DFT results

r²SCAN predicts that barium zirconium oxide [#221] (cubic perovskite, uniaxial tensile stress along [111], all other stress components zero) has a strain energy (at 1% tensile strain) of 1.1 meV/atom, a strain energy (at 2.5% tensile strain) of 6.4 meV/atom and a strain energy (at 5% tensile strain) of 25.0 meV/atom.
r²SCAN predicts that niobium trialuminide [#139] (D0₂₂, uniaxial tension along [001], other stresses relaxed) has a strain energy (at 15% tensile strain) of 240.3 meV/atom.
r²SCAN gives tungsten monocarbide [#187] (WC-type, uniaxial tension along [0001], other stress components relaxed) a strain energy (at 1% tensile strain) of 3.0 meV/atom, a strain energy (at 2.5% tensile strain) of 18.2 meV/atom, a strain energy (at 5% tensile strain) of 69.3 meV/atom, a strain energy (at 7.5% tensile strain) of 148.5 meV/atom, a strain energy (at 10% tensile strain) of 251.2 meV/atom and a strain energy (at 12.5% tensile strain) of 373.6 meV/atom.
r²SCAN predicts that zirconium(IV) oxide [#29] (polar orthorhombic, axes b < c < a, uniaxial tension along [010], other stresses relaxed) has a strain energy (at 13.8% tensile strain) of 198.2 meV/atom, a strain energy (at 15% tensile strain) of 229.1 meV/atom, a strain energy (at 16.2% tensile strain) of 259.4 meV/atom and a strain energy (at 17.5% tensile strain) of 288.0 meV/atom.
r²SCAN predicts that MgF2 [P42/mnm] (rutile-type structure, in shear on (010) along [001], other stresses relaxed) has a strain energy (at 38.5% shear strain) of 242.2 meV/atom, a strain energy (at 40.2% shear strain) of 260.6 meV/atom and a strain energy (at 42% shear strain) of 278.8 meV/atom.
r²SCAN predicts that IrAl₃ [#194] (Na₃As-type, uniaxial tension along [0001], other stress components relaxed) has a strain energy (at 1% tensile strain) of 1.7 meV/atom, a strain energy (at 2.5% tensile strain) of 9.9 meV/atom, a strain energy (at 5% tensile strain) of 36.9 meV/atom, a strain energy (at 7.5% tensile strain) of 77.1 meV/atom, a strain energy (at 10% tensile strain) of 127.4 meV/atom and a strain energy (at 12.5% tensile strain) of 185.1 meV/atom.
r²SCAN gives tantalum trialuminide [#139] (D0₂₂, uniaxial deformation normal to (110) with the transverse lattice clamped) a strain energy (at 1.2% tensile strain) of 2.3 meV/atom, a strain energy (at 3% tensile strain) of 13.5 meV/atom, a strain energy (at 6% tensile strain) of 49.3 meV/atom, a strain energy (at 9% tensile strain) of 101.7 meV/atom, a strain energy (at 12% tensile strain) of 165.9 meV/atom and a strain energy (at 15% tensile strain) of 238.4 meV/atom.
r²SCAN gives Ge3N4 [P63/m] (β-Si3N4-type structure, in tension along [0001], other stresses relaxed) a strain energy (at 1% tensile strain) of 1.5 meV/atom, a strain energy (at 2.5% tensile strain) of 9.0 meV/atom, a strain energy (at 5% tensile strain) of 34.4 meV/atom, a strain energy (at 7.5% tensile strain) of 73.0 meV/atom, a strain energy (at 10% tensile strain) of 122.1 meV/atom and a strain energy (at 12.5% tensile strain) of 179.2 meV/atom.
r²SCAN gives zirconium(IV) carbide [#225] (pure shear stress on the (001) plane in the [110] direction) a strain energy (at 1.4% shear strain) of 1.3 meV/atom, a strain energy (at 3.5% shear strain) of 8.2 meV/atom, a strain energy (at 7% shear strain) of 32.8 meV/atom, a strain energy (at 10.5% shear strain) of 73.2 meV/atom, a strain energy (at 14% shear strain) of 128.1 meV/atom and a strain energy (at 17.5% shear strain) of 195.9 meV/atom.
r²SCAN predicts that HfN [Fm-3m] (in shear on (111) along [11-2], other stresses relaxed) (remark: past the first instability in r2SCAN) has a strain energy (at 49% shear strain) of 1084.0 meV/atom.
r²SCAN predicts that Ti₂AlN [#194] (MAX phase, (0001)[11̄00] shear, other stresses relaxed) has a strain energy (at 13.1% shear strain) of 84.4 meV/atom, a strain energy (at 13.6% shear strain) of 88.8 meV/atom and a strain energy (at 14% shear strain) of 93.3 meV/atom.
r²SCAN predicts that an ordered alloy with Te on 1 of 8 N sites in AlN [P63mc] (wurtzite structure, neutral Al8N7Te cell of symmetry P3m1, in tension along [0001], other stresses relaxed) has a strain energy (at 1% tensile strain) of 1.2 meV/atom, a strain energy (at 2.5% tensile strain) of 7.4 meV/atom, a strain energy (at 5% tensile strain) of 28.8 meV/atom, a strain energy (at 6.2% tensile strain) of 44.0 meV/atom, a strain energy (at 7.5% tensile strain) of 61.9 meV/atom and a strain energy (at 8.8% tensile strain) of 81.7 meV/atom.
r²SCAN gives rhodium monosilicide [#198] (B20 structure, [100] uniaxial tensile loading, lateral stresses relaxed to zero) a strain energy (at 6.2% tensile strain) of 25.3 meV/atom and a strain energy (at 7.5% tensile strain) of 32.1 meV/atom.
r²SCAN predicts that tantalum(IV) carbide [#225] ([110] tensile deformation with full transverse and shear relaxation) (remark: past the first instability in r2SCAN) has a strain energy (at 10% tensile strain) of 148.9 meV/atom, a strain energy (at 12.5% tensile strain) of 219.5 meV/atom, a strain energy (at 15% tensile strain) of 298.2 meV/atom, a strain energy (at 17.5% tensile strain) of 382.1 meV/atom, a strain energy (at 20% tensile strain) of 468.7 meV/atom and a strain energy (at 22.5% tensile strain) of 556.6 meV/atom.
r²SCAN predicts that aluminium arsenide [#216] (uniaxial strain ⊥ (111), zero transverse strain) has a strain energy (at 1.2% tensile strain) of 1.6 meV/atom, a strain energy (at 3% tensile strain) of 9.6 meV/atom, a strain energy (at 6% tensile strain) of 36.6 meV/atom, a strain energy (at 9% tensile strain) of 78.3 meV/atom, a strain energy (at 12% tensile strain) of 131.2 meV/atom and a strain energy (at 15% tensile strain) of 191.3 meV/atom.
r²SCAN predicts that Cu₃Sn [#59] (D0ₐ-type (b < c < a), shear on the (010) plane in the [001] direction, all other stresses relaxed to zero) has a strain energy (at 1.4% shear strain) of 0.5 meV/atom, a strain energy (at 3.5% shear strain) of 3.0 meV/atom, a strain energy (at 7% shear strain) of 11.4 meV/atom, a strain energy (at 8.8% shear strain) of 17.2 meV/atom, a strain energy (at 10.5% shear strain) of 24.1 meV/atom and a strain energy (at 12.2% shear strain) of 31.4 meV/atom.
r²SCAN gives cobalt monoaluminide [#221] (pure shear stress on the (123) plane in the [1̄1̄1] direction) a strain energy (at 21% shear strain) of 124.9 meV/atom, a strain energy (at 24.5% shear strain) of 158.6 meV/atom, a strain energy (at 28% shear strain) of 192.6 meV/atom, a strain energy (at 31.5% shear strain) of 226.9 meV/atom and a strain energy (at 35% shear strain) of 260.8 meV/atom.
r²SCAN gives chromium disilicide [#180] (C40 phase, pure shear stress on the (112̄1) plane in the [11̄00] direction) a strain energy (at 1.4% shear strain) of 1.3 meV/atom, a strain energy (at 3.5% shear strain) of 8.3 meV/atom, a strain energy (at 7% shear strain) of 32.4 meV/atom, a strain energy (at 10.5% shear strain) of 70.9 meV/atom, a strain energy (at 14% shear strain) of 121.0 meV/atom and a strain energy (at 17.5% shear strain) of 179.3 meV/atom.
r²SCAN gives trinickel silicide [#221] (L12, (111)[112̄] shear, remaining stress components relaxed to zero) (remark: past the first instability in r2SCAN) a strain energy (at 7% shear strain) of 14.6 meV/atom, a strain energy (at 10.5% shear strain) of 30.3 meV/atom, a strain energy (at 14% shear strain) of 49.1 meV/atom, a strain energy (at 14.9% shear strain) of 54.2 meV/atom, a strain energy (at 15.8% shear strain) of 59.3 meV/atom and a strain energy (at 17.5% shear strain) of 69.3 meV/atom.
r²SCAN gives germanium [#194] (hexagonal-diamond structure, in tension along [0001], other stresses relaxed) a strain energy (at 15% tensile strain) of 195.9 meV/atom, a strain energy (at 17.5% tensile strain) of 247.2 meV/atom, a strain energy (at 20% tensile strain) of 298.2 meV/atom and a strain energy (at 22.5% tensile strain) of 346.4 meV/atom.
r²SCAN predicts that indium monoarsenide [#216] (compressed along the [111] axis, cell otherwise free to relax) has a strain energy (at 0.8% compressive strain) of 0.5 meV/atom, a strain energy (at 2% compressive strain) of 3.3 meV/atom, a strain energy (at 4% compressive strain) of 13.5 meV/atom, a strain energy (at 6% compressive strain) of 30.6 meV/atom, a strain energy (at 8% compressive strain) of 54.4 meV/atom and a strain energy (at 10% compressive strain) of 84.7 meV/atom.
r²SCAN gives InN [P63mc] (wurtzite structure, in tension along [2-1-10], other stresses relaxed) a strain energy (at 1% tensile strain) of 0.8 meV/atom, a strain energy (at 2.5% tensile strain) of 4.6 meV/atom, a strain energy (at 5% tensile strain) of 17.8 meV/atom, a strain energy (at 7.5% tensile strain) of 38.7 meV/atom, a strain energy (at 10% tensile strain) of 66.1 meV/atom and a strain energy (at 12.5% tensile strain) of 99.1 meV/atom.
r²SCAN predicts that Pd2Si [P-62m] (Fe2P-type structure, in shear on (01-10) along [0001], other stresses relaxed) has a strain energy (at 1.4% shear strain) of 0.9 meV/atom, a strain energy (at 3.5% shear strain) of 5.6 meV/atom and a strain energy (at 7% shear strain) of 22.0 meV/atom.
r²SCAN predicts that gallium mononitride [#216] ([100] tensile deformation with full transverse and shear relaxation) has a strain energy (at 30% tensile strain) of 665.7 meV/atom and a strain energy (at 32.5% tensile strain) of 775.2 meV/atom.
r²SCAN gives an ordered alloy formed by replacing 1 out of every 8 In atoms with Si in indium monophosphide [#216] (charge-neutral In₇SiP₈ cell with F4̄3m symmetry, sheared on the (111) plane in the [112̄] direction, remaining stresses relaxed to zero) a strain energy (at 38.5% shear strain) of 142.1 meV/atom and a strain energy (at 39.4% shear strain) of 147.3 meV/atom.
r²SCAN predicts that lithium metaniobate [#161] (LiNbO₃ prototype, isotropic in-plane tensile strain in (112̄0), out-of-plane dimension relaxed) (remark: past the first instability in r2SCAN) has a strain energy (at 16% biaxial strain) of 226.0 meV/atom.
r²SCAN gives aluminum monophosphide [#216] (pure shear stress on the (111) plane in the [1̄1̄2] direction) a strain energy (at 1.4% shear strain) of 0.5 meV/atom, a strain energy (at 3.5% shear strain) of 3.4 meV/atom, a strain energy (at 7% shear strain) of 14.1 meV/atom, a strain energy (at 10.5% shear strain) of 32.6 meV/atom, a strain energy (at 14% shear strain) of 59.6 meV/atom and a strain energy (at 17.5% shear strain) of 95.4 meV/atom.
r²SCAN predicts that zinc monoxide [#186] (B4 structure, biaxial tension with εxx = εyy and σzz = 0, z ⊥ (101̄0)) (remark: past the first instability in r2SCAN) has a strain energy (at 14% biaxial strain) of 262.8 meV/atom, a strain energy (at 15% biaxial strain) of 295.2 meV/atom and a strain energy (at 16% biaxial strain) of 322.6 meV/atom.
r²SCAN gives GaSb [F-43m] (in compression along [111], other stresses relaxed) (remark: past the first instability in r2SCAN) a strain energy (at 16% compressive strain) of 241.7 meV/atom, a strain energy (at 18% compressive strain) of 301.7 meV/atom and a strain energy (at 20% compressive strain) of 362.8 meV/atom.
r²SCAN predicts that titanium(III) nitride [#225] (pure shear stress on the (111) plane in the [11̄0] direction) has a strain energy (at 1.4% shear strain) of 1.3 meV/atom, a strain energy (at 3.5% shear strain) of 8.0 meV/atom, a strain energy (at 7% shear strain) of 31.1 meV/atom, a strain energy (at 10.5% shear strain) of 68.1 meV/atom, a strain energy (at 14% shear strain) of 117.6 meV/atom and a strain energy (at 17.5% shear strain) of 177.1 meV/atom.
r²SCAN gives platinum dialuminide [#225] (CaF2 prototype, biaxial strain εxx = εyy > 0 with σzz = 0, z normal to (110)) a strain energy (at 0.8% biaxial strain) of 1.3 meV/atom, a strain energy (at 2% biaxial strain) of 7.5 meV/atom and a strain energy (at 3% biaxial strain) of 15.4 meV/atom.
r²SCAN predicts that elemental ruthenium [#225] (pure shear stress on the (111) plane in the [1̄1̄2] direction) has a strain energy (at 1.4% shear strain) of 1.3 meV/atom, a strain energy (at 3.5% shear strain) of 7.9 meV/atom and a strain energy (at 7% shear strain) of 32.3 meV/atom.